Calculated properties

Q: What does r2SCAN give for Sr2AgAuO4 (space group C2/m)?
A: The lattice parameter a is 7.071 Å, the length of lattice vector b is 9.837 Å, the unit-cell parameter c is 3.597 Å, the crystallographic density Dx is 7.223 g/cm³, the mean nearest-neighbour (NN) spacing is 2.156 Å and the β (conventional cell) is 90.74 deg.

Q: What does LDA give for YWN3 (space group P21/m)?
A: The average volume per atom is 14.9 Å³/atom.

Q: What does r2SCAN give for BaScGeF (space group P4/nmm) (biaxial ε∥ = +2%, (110) plane)?
A: The average volume per atom is 26.0 Å³/atom.

Q: What does PBEsol give for InCdBiBr2Cl4 (space group C2)?
A: The bulk modulus B is 17 GPa.

Task: estimate the r2SCAN result for YMoGe (space group P4/nmm).
Answer: lowest zone-centre optic mode frequency (negative when imaginary) 100.5 cm⁻¹

Task: estimate the rev-vdW-DF2 result for CaRh2Sn2 (space group Fmmm).
Answer: average volume per atom 22.5 Å³/atom

Q: What does SCAN+rVV10 give for Nb4Mo3Pt (space group Pmmm)?
A: The formation energy from the elements is -0.31 eV/atom.

Q: What does HSE06 give for AgIr2Cu (space group P4/mmm)?
A: The density of states N(E) averaged over approximately EF ± 0.2 eV is 1.155 states/eV per atom, the average vF is 4.130 10⁵ m/s, the C11 is 193.9 GPa, the C12 is 345.1 GPa, the C13 is 172.3 GPa and the C33 is 213.9 GPa.